First-principles data

Task: estimate the MACE-MPA-0 (machine-learned potential) result for Ta2MnFe [P4/mmm, #123].
Answer: cell volume per atom 14.3 Å³/atom